{"formula": "H_i near the Al2O3/Al0.25Ga0.75N(0001) interface", "case": "1.2 Å into the amorphous Al2O3 from interface 1, the Ga face, (0001), of Al0.25Ga0.75N against Al2O3, bonded to 1 O at charge +1, bonded to 1 Al at charge -1", "xc": "HSE06 hybrid DFT", "remark": "one site in one model; one charge is only metastable; the H stays a proton, with its electrons on the stack's own atoms; this method missed its lab check", "+1/0 trap level above the Al0.25Ga0.75N valence band edge [eV]": 3.89, "conduction band minimum of Al0.25Ga0.75N minus the (+1/0) charge transition level [eV]": -0.18, "Fermi level above the amorphous Al2O3 VBM at which charge states +1 and 0 have equal formation energy [eV]": 4.21, "separation between the amorphous Al2O3 conduction-band edge and the +1/0 trap level, EC − Et [eV]": 1.23}